First-principles data

Formula & Space group & Case & Functional & Remark & Result \\
\hline
clean RuAl(110) slab & - & Cl atom (in Cl3OW; bonded to W, and to Ru of the surface) of reacted WOCl4 (split into Cl3OW (on Al and Ru) and Cl (on Al and Ru)), adsorbed at an areal density of 1.00/nm² & r2SCAN ΔSCF on r2SCAN+rVV10 geometries & not checked against measurements; other products may be lower & BE(Cl 2p3/2) + Φ(adsorbate-free surface) − BE(Cl 2p3/2, Cl bonded to W in WOCl$_{4}$ gas) -2.15 eV; Cl 2p3/2 CLS in the initial-state approximation, relative to Cl bonded to W in gas-phase WOCl$_{4}$, after addition of the adsorbate-free slab's work function 0.36 eV; final-state component ΔE$_{final}$ of the Cl 2p3/2 shift from Cl bonded to W in WOCl$_{4}$ gas, after addition of the work function of the surface without adsorbate -2.51 eV \\
rutile TiO2 with 1 Ca for Ti and 1 O vacancy in 8 formula units & - & lowest arrangement found, stress-free, space group Cm, the ideal rutile cell's axes a ≤ b & r2SCAN+rVV10 & not checked against measurements & lattice parameter a 4.745 angstrom; lattice parameter b 4.745 angstrom; cell parameter along the c axis 3.028 angstrom; formula-unit volume 33.91 Å³; largest cell-angle deviation Δθ$_{max}$ from 90° 5.7 degrees \\
Mo(111) with adsorbed SiCl$_{3}$ & - & - & rev-vdW-DF2 & some starts fell apart, so it may be short-lived & d$_{min}$(Cl–Mo), adsorbate Cl to surface Mo 2.63 angstrom; d$_{min}$(Si–Mo), adsorbate Si to surface Mo 2.35 angstrom; chlorine–silicon bond length in the adsorbate 2.20 angstrom \\
bare Co(0001) versus methylated amorphous SiO$_{2}$ (SiOCH model) with 2.8 Si-CH$_{3}$ per nm² and 1.4 OH per nm² & - & initial uptake of bis(ethylcyclopentadienyl)ruthenium after the inhibitor acetylacetone (enol) (100 Pa; a full layer wherever it stays), precursor pressure of 10 Pa & transition-state theory on r2SCAN+rVV10 (no better than guessing on published processes) & this method missed its lab check on sticking probabilities; first steps on ideal surfaces, not a film's selectivity; one patch of a glass that a learned potential made; the slab may have a lower form; this approach missed its lab check on selectivity; uptake on Co(0001) may be too high; uptake on SiOCH may be too high & decadic logarithm of the uptake rate ratio r(Co(0001))/r(SiOCH) at 250 °C -4.7; decadic logarithm of the uptake rate ratio r(Co(0001))/r(SiOCH) at 350 °C -4.8 \\
O vacancy near the interface of monoclinic ZrO$_{2}$ with its (001) face on amorphous SiO$_{2}$ & - & d = 4.9 Å from interface 1 into a-SiO$_{2}$, local coordination 2 × Si & r²SCAN & one site in one model; the same calculation in HSE06 missed its lab check & E(+2/0) − E$_{v}$, m-ZrO$_{2}$ 0.89 eV \\
ML SnTe (structure type: SnS) & - & nonpolar phase at the polar phase's lattice constants, under -1% biaxial strain & LDA & not checked against measurements; it has no polar well & E$_{tot}$ w.r.t. the polar form 0.00 meV per 4-atom cell \\
H_i in a-In-Ga-O (In:Ga = 1:1) & - & Fermi level at the conduction band edge, relative to ½H$_{2}$ & HISS & a learned potential made the glass; the activation energy is too high, to judge by measurements & standard deviation over samples of the minimum E$_{form}$ plus long-range migration barrier, charge state +1 0.12 eV \\
gas-phase reaction SiI3CH2CHCH2 → CH2CHCH2 + SiI3 & - & - & r2SCAN+rVV10//PBE0-D3(BJ) & not checked against measurements & molar enthalpy of reaction at 298 K 247.6 kJ/mol \\
H_i in a-In-Zn-O (In:Zn = 1:1) & - & q = +1, H attached to an O that binds Zn at 1.97 Å, 2.06 Å and 2.46 Å, with the second-nearest O 1.47 Å from H & r²SCAN & a learned potential made the glass; this method's wavenumbers just missed their lab check & O-H stretching frequency in the harmonic approximation 2534 cm-1; O–H bond length 1.024 angstrom; net charge on H by Bader partitioning 0.61 e \\
amorphous mixed oxide of indium, gallium and zinc in the atomic proportions 5:1:6 & - & In atom (bonded to 4 O; 3.74 Å from the defect) at an O vacancy (charge +2; the missing O was bonded to 2 In and 2 Zn; nearest metals Zn at 1.9 Å, In at 2.2 Å, In at 2.3 Å, Zn at 2.6 Å and Ga at 3.2 Å) & r²SCAN & such values missed their lab check, which had only other elements; a learned potential made the glass & C_Q (e²qQ/h) of ¹¹⁵In 193 MHz; η (EFG) 0.33 \\
formation of a rearranged O$_{2}$CH⁺ ion via e⁻ + HCOOH → O$_{2}$CH⁺ + H + 2e⁻ in the gas phase & - & parent molecule: formic acid & CCSD(T)//ωB97X-D3(BJ) & - & thermochemical reaction threshold ΔE(0 K) 12.25 eV \\
amorphous Ga-Zn oxide (Ga:Zn = 2:1) & - & Zn atom (bonded to 4 O; to 5 O without the defect; 3.15 Å from the defect) at an O vacancy holding one H (charge -1; as H on metal; the missing O was bonded to 3 Ga; nearest metals Ga at 1.9 Å, Ga at 1.9 Å, Ga at 2.3 Å, Zn at 3.2 Å and Ga at 3.3 Å) & r²SCAN & such values missed their lab check; a learned potential made the glass; metals trap two of the electrons, and in HSE06 such forms are almost never as stable as charge +1 & ⁶⁷Zn quadrupole coupling constant (C_Q) -22.0 MHz; η (EFG) 0.49 \\
NHBr$_{2}$⁺ → NHBr⁺ + Br (gas phase) & - & - & ωB97M-V//ωB97X-D3(BJ) & not checked against measurements; a ground state's spin is unsure & reaction energy for dissociation at 0 K 2.61 eV \\
antipolar orthorhombic (Pbca) HfO2 with Ti on 6.25% of the cation sites & - & clamped to the polar phase's (001) plane at -1% biaxial strain, in its own lowest orientation, one quasi-random Hf30Ti2O64 cell & r2SCAN+rVV10 & - & volume per cation site 32.32 Å³; mean in-plane stress (tensile positive) -3.0 GPa \\
vanadium disilicide & P6$_{2}$22 & vacancy on the vanadium sublattice ($\mathrm{v_{V}}$) & PBEsol + transition-state theory with r2SCAN vibrations & the same calculation in r2SCAN missed its lab check on diffusion in compounds; a lower path may exist & log₁₀ of the defect's own diffusivity parallel to c (cm²/s, not multiplied by defect concentration) at 300 °C -42.7 \\
an O vacancy with added 2 H near the interface of amorphous HfO2 on amorphous In2O3 & - & 0.6 Å into the amorphous In2O3 from interface 1 & TASK & one site in one model; one charge is only metastable; the passivant doesn't stay bonded at the defect; includes a wider rearrangement of the stack; the same calculation in HSE06 missed its lab check & ε(+4/+3) − E$_{VBM}$, a-In$_{2}$O$_{3}$ 3.69 eV \\
gaseous AlCl2(NC4H8) & - & name: dichloro(pyrrolidino)aluminium & ωB97M-V//ωB97X-D3(BJ) & - & N(2p) character of the hole left by vertical ionisation 70 %; H(1s) character of the hole left by vertical ionisation 12 %; C(2p) character of the hole left by vertical ionisation 8 %; Al(3p) character of the hole left by vertical ionisation 4 %; RMS radius of the orbital vacated by vertical ionization 1.6 angstrom \\
the gas-phase reaction Ru(chd)(CO)2 + Si(OH)(OSiH3)3 → RuH(OSi(OSiH3)3)(chd)(CO)2 & - & second reactant: a molecular model of a lone silanol; surface modeled: silica; chd: 1,3-cyclohexadiene & PBE0-D3(BJ)//ωB97X-D3(BJ) & not checked against measurements; part of the path wasn't followed, so the barrier may be higher & activation enthalpy ΔH‡ at 298 K for the singlet pathway from isolated reactants 63.6 kJ/mol \\
product complex of the gas-phase oxygen transfer Ru(C6H6) + N2O → RuO(C6H6) + N2 & - & total spin 1 & r2SCAN-D4//ωB97X-D3(BJ) (ωB97X-V for some structures) & not checked against measurements & H$_{rel}$ (298 K, separated reactants as zero) -325.8 kJ/mol \\
YPtSn & Pnma & r2SCAN structure, axes b < a < c & PBEsol + Boltzmann transport with a constant mean free path & not checked against measurements & three-axis average of the transverse orbital MR at a field-mean free path product of 100 T nm 2.4 %; three-axis average of the transverse orbital MR at a field-mean free path product of 1000 T nm 53 %; longitudinal orbital magnetoresistance Δρ/ρ at Bℓ = 100 T nm, averaged over three axes 1.4 %; longitudinal orbital magnetoresistance Δρ/ρ at Bℓ = 1000 T nm, averaged over three axes 26 % \\
thermal ALD of Mo$_{3}$Si on Si-terminated Mo$_{3}$Si(110) using MoF$_{6}$ and then SiH$_{3}$CH$_{3}$ & - & doses: 10 Pa for 2 s then 100 Pa for 10 s, with 5 s purges & a mean-field microkinetic model on RPBE//rev-vdW-DF2 (worse than guessing on published processes) & this model missed its lab check; saturation is unsure, as dense layers rebuild the surface; no growth of Mo3Si, with solid C favoured; that may be false, as this functional puts deposition too far uphill & net Mo loading per cycle at T = 300 °C 0.00 atoms/nm²; net Si loading per cycle at T = 300 °C 0.00 atoms/nm²; net Mo loading per cycle at T = 400 °C 0.00 atoms/nm²; net Si loading per cycle at T = 400 °C 0.00 atoms/nm² \\
YAl3N4 & Cm & Fe on Al's site, an ordered alloy, on the 2a site with 4 N neighbours at a mean 1.96 Å & HSE06 & this method missed its lab check & lowest charge state that is stable -1 e \\
amorphous SiO2 with 4.1 Si-CH3 per nm² & - & C atom (bonded to 2 H, C and Al; one of 3 alike) of intact adsorbed AlEt3, coverage 0.69 per nm² & HSE06 ΔSCF on r2SCAN+rVV10 geometries & its lab check passed, but had no case like this; one small patch, and a learned potential made the glass; at best metastable, as a reacted form is lower & E$_{B}$(C 1s) (adsorbate-free surface E$_{vac}$ = 0, calibrated to one experimental line) 287.66 eV \\
isolated neutral Be–Ca atom pair & - & lowest electronic state found, relative to the separated-atom limit & scalar-relativistic MP2 & not checked against measurements & V(r = 0.3 Å) 855.1 eV; V(r = 0.35 Å) 595.0 eV; V(r = 0.4 Å) 428.0 eV; V(r = 0.45 Å) 318.4 eV; V(r = 0.5 Å) 244.5 eV; V(r = 0.6 Å) 155.1 eV \\